Computed values

compound, space group, case, theory, remark, result
Ta, Im-3m, "randomly placed Sn atoms on Ta sites, 3.0 per 100 lattice sites", GGA-PBEsol, -, typical distance from Sn to the nearest Sn 4.77 Å; typical distance from Sn to the nearest Ta 2.89 Å; typical distance from Ta to the nearest Ta 2.81 Å
α-quartz silica, -, "S-As pair (S_O–As_Si), ground-state structure at each charge state q", r²SCAN, not checked against measurements, "lowest principal value of the elastic dipole (positive if it expands the crystal) (charge -1, Fermi level at the valence band top) 4.7 eV; middle principal value of the elastic dipole (positive if it expands the crystal) (charge -1, Fermi level at the valence band top) 6.2 eV; highest principal value of the elastic dipole (positive if it expands the crystal) (charge -1, Fermi level at the valence band top) 13.2 eV"
amorphous indium gallium oxide with an atomic In:Ga ratio of 1:5, -, "O vacancy with one H 2.8 Å away (charge 0; as H on metal; the missing O was bonded to 1 In and 2 Ga; the metals nearest to the vacant site are Ga at 2.1 Å, In at 2.2 Å, Ga at 2.6 Å, In at 2.8 Å and Ga at 3.2 Å)", LAK on r2SCAN geometries, not checked against measurements; a learned potential made the glass; this form is never the stable one in HSE06, "standard deviation of the whole ESR pattern from In, Ga and H hyperfine splittings 477.2 mT; standard deviation of the whole ESR pattern from In, Ga and H hyperfine splittings (without the nucleus that adds most) 57.9 mT; participation ratio of the spin (as a share of a cell of about 180 atoms) 0.035"
adsorbate-free Mo(110), -, "band of the symmetric C-H stretch of CH3 bonded to N (one mode per cell) at the reacting site after the step SiMe3(NMe2) → SiMe3* + NMe2*, cell area 1.1 nm²", GGA-PBEsol, such values missed their lab check in r2SCAN+rVV10; the product may have lower forms, harmonic wavenumber 2764 cm-1
monoclinic HfO2, P21/c, "S on O's site next to interstitial H, in its lowest form at each charge", r²SCAN, not checked against measurements, "lowest principal value of the elastic dipole (positive if it expands the crystal) (charge -1, Fermi level at the valence band top) 1.6 eV; middle principal value of the elastic dipole (positive if it expands the crystal) (charge -1, Fermi level at the valence band top) 11.1 eV; highest principal value of the elastic dipole (positive if it expands the crystal) (charge -1, Fermi level at the valence band top) 21.9 eV"
protolytic ligand substitution of NbCl5(g) with CH3C(O)OH(g) that produces Nb(CH3C(O)O)Cl4(g) and releases HCl(g), -, -, ωB97X-D3(BJ), -, Nb-Cl distance (reacting bond in the first reactant) 2.30 Å; Nb-Cl Mayer bond order (reacting bond in the first reactant) 1.13; Hirshfeld charge on the Nb in the first reactant 0.74 e; H-O distance (reacting bond in the second reactant) 0.97 Å; H-O Mayer bond order (reacting bond in the second reactant) 0.95
"amorphous mixed oxide of indium, gallium and zinc in the atomic proportions 2:1:2", -, "O atom (bonded to 2 In and 1 Zn; 3.51 Å from the defect) at interstitial H (charge +1; as a hydroxyl; nearest metals Zn at 2.5 Å, Ga at 2.5 Å, Zn at 2.5 Å, In at 2.7 Å and In at 2.7 Å)", r²SCAN, such values missed their lab check; a learned potential made the glass; includes a lasting rearrangement of the glass, quadrupole coupling C_Q of ¹⁷O 3.63 MHz; field-gradient asymmetry η 0.34
amorphous In-Zn oxide (In:Zn = 2:1), -, "O atom (bonded to 4 In; 2.98 Å from the defect) at an O vacancy (charge +2; the missing O was bonded to 3 In and 1 Zn; nearest metals In at 2.3 Å, In at 2.3 Å, In at 2.6 Å, Zn at 2.7 Å and In at 3.3 Å)", r²SCAN, "not checked against measurements; a learned potential made the glass; includes a lasting rearrangement of the glass; without the cell's charged background, about 0.2 eV higher per unit of positive charge; with the core hole its sign may differ", initial-state O 1s binding-energy shift (relative to its element's mean in the defect-free film) 0.22 eV; initial-state O 1s binding-energy shift (relative to the same atom without the defect) 0.30 eV
bare W(110), -, "Cl atom (in Cl3Si; bonded to Si) of the adsorbed product of the step SiCl4 → SiCl3* + Cl*, coverage 0.88 per nm²", r2SCAN ΔSCF on r2SCAN+rVV10 geometries, "not checked against measurements; the product may have lower forms; a charge-transfer final state, so the main line may lie higher", "core-level Cl 2p3/2 binding-energy shift (relative to Cl bonded to Si in gaseous SiCl4, after adding the adsorbate-free surface's work function) -2.75 eV; final-state (screening) part of the Cl 2p3/2 shift (relative to Cl bonded to Si in gaseous SiCl4, after adding the adsorbate-free surface's work function) -2.39 eV"
(2×2)-O_hcp/Ru(0001) at θ_O = 0.25, -, "O atom (bonded to C and Si) of intact adsorbed Si(nPr)(OMe)3, coverage = 0.57/nm2", r2SCAN ΔSCF on r2SCAN+rVV10 geometries, "its lab check passed, but had no case like this", "core-level O 1s binding energy (from the Fermi level, calibrated to one measured line) 532.68 eV"
additional rhodium atom in the amorphous HfAl2O5 matrix, -, "defect charge 0, energetically preferred site of each cell, arithmetic mean over cells", r²SCAN, this method missed its lab check; a learned potential made the glass, distance from Rh to its nearest atom 2.12 Å
SiH3SiH2SiH2 on NiSi(111) with mixed Ni/Si termination and an iPr-amd precoverage of 1.3 per nm², -, "1.54 nm² cell, iPr-amd: N,N'-diisopropylacetamidinate", rev-vdW-DF2, this method missed its lab check on clean surfaces; the clean surface's cell may differ in width, change in adsorption energy from the clean surface (positive if weaker) 0.09 eV